## Sc6FeGe2 (P-62m)
r²SCAN results
states at the Fermi level: 0.38 per eV per atom

## La4Al3Si (Pmm2)
r²SCAN results
states at the Fermi level: 0.70 per eV per atom

## Y2ScCu (Pnma)
r²SCAN results
resistivity times mean free path along worst axis: 91.2 ×10⁻¹⁶ Ω m²

## MgMn3Rh3P4 (P-6m2)
r²SCAN results
log moment slope with log volume: 1.14
hydrostatic bulk modulus: 141 GPa